According to hybrid DFT (HSE06), Li2CdSiTe3Se (space group Cm) has a volume per atom of 29 Å³/atom.

At the PET-OMAD-S (machine-learned potential) level, Zn₃SSeTe (space group Imm2) shows a volume per atom of 23 Å³/atom.

According to DFT (r2SCAN), ordered ScTe₀.₇₅Se₀.₂₅ (space group Pm3̄m) has a volume per atom of 24 Å³/atom.

At the DFT (PBEsol) level, Ag4Hg2SiGeS8 (space group Pm) shows a volume per atom of 22 Å³/atom.